DFT results

crystal, space group, functional, result
Ni5Ga, C2/m, r²SCAN, saturation magnetization 0.41 T; spin polarisation P(E_F) -59 %
Cs3Co2F9, C2/c, r²SCAN+U, saturation magnetization 0.37 T
Ba4Cu, Cmce, r²SCAN+rVV10, saturation magnetization 0.025 T
SrLa2Co3O9, P-1, r²SCAN+U, saturation magnetization 0.48 T
Cs2U3MoO12, R-3m, r²SCAN+U, saturation magnetization 0.071 T
Li2SrNpBr8, P-1, r²SCAN+rVV10, saturation magnetization 0.092 T
Ti6SnSb, Pm-3, r²SCAN, saturation magnetization 0.50 T; spin polarisation P(E_F) -45 %
SrScOsO6, P312, r²SCAN, saturation magnetization 0.091 T
TaFe4Cu, F-43m, r²SCAN, saturation magnetization 1.17 T; spin polarisation P(E_F) -58 %
FeNi3Al, C2/m, r²SCAN, saturation magnetization 0.80 T; spin polarisation P(E_F) -54 %
KVSe2, R-3m, r²SCAN, saturation magnetization 0.24 T
Ca5Al3, I4/mcm, r²SCAN, saturation magnetization 0.006 T; spin polarisation P(E_F) 10 %